Sc2Mg12N3 (R-3m) by PBEsol => energy of formation -0.58 eV/atom
WMoS4 (P-6m2), temperature: 300 by HSE06+D3 => lattice thermal conductivity in its best direction at 300 K by the Boltzmann equation in HSE06 163.45 W/(m K), mean lattice thermal conductivity with one isotope of each element at 300 K by the Boltzmann equation in HSE06 141.13 W/(m K), share of the heat-carrying phonons' scattering that is by four-phonon collisions at 300 K by the Boltzmann equation in HSE06 3.0 %, free path beyond which half of the heat is carried at 300 K by the Boltzmann equation in HSE06 278.3 nm, lattice thermal conductivity along a at 300 K by the Boltzmann equation in HSE06 163.45 W/(m K), lattice thermal conductivity along b at 300 K by the Boltzmann equation in HSE06 163.45 W/(m K)
Cu2MoO4 (I-42d) by r2SCAN+U => density 5.07 g/cm³, energy above competing phases 46 meV/atom
Cu2In2TeS3 (C2) by r2SCAN+rVV10 => density 5.26 g/cm³, energy above competing phases 27 meV/atom, cohesive energy 3.68 eV/atom
Ru3Sn4Sb3 (Im-3m) by r2SCAN => volume 20.7 Å³/atom
beta-Ta (P42/mnm), (101) surface by r2SCAN => surface energy 2.72 J/m2; vs observed: Ta (bcc, Im-3m): mean surface energy 2.9 J/m² (value for 0 K)
LiCuO2 (P21/c), gap: HSE06, wavelength: 261, period: 106, width: 32, height: 158 by r2SCAN+U with the gap of HSE06, with independent particles => film's refractive index n at 261 nm 1.34, film's extinction coefficient k at 261 nm 2.48
Ru2ZnGa4Ge (P42/m) by HSE06 => calculated band gap 0.67 eV
CoAl(BO3)2 (R-3) by r2SCAN+U => energy of formation -2.46 eV/atom
orthorhombic ZnTa2O6 by r2SCAN => bulk modulus 182 GPa
Sc7ZrNb2N10 (R-3m), spin-orbit: if heavy by phonons alone in r2SCAN, at 300 K => phonon-limited resistivity at 300 K in r2SCAN, with any correction for spin-orbit coupling 53.29 μΩ cm, mean free path of electrons at 300 K 12.5 nm
KGeSb (R-3m) by r2SCAN+rVV10 => bulk modulus 31 GPa
wurtzite-derived Zn3MoN4(0 1 0) surface by r2SCAN => surface energy 0.97 J/m2
Pt4Ge3Sb2Te3 (P-1), (010) surface by r2SCAN+rVV10 => work function 4.99 eV
Sc3CuO (Pm-3m) by PBEsol => bulk modulus 113 GPa
Ni2BeZn (P4/mmm) by r2SCAN => phonon-limited resistivity at 300 K 4.4 μΩ cm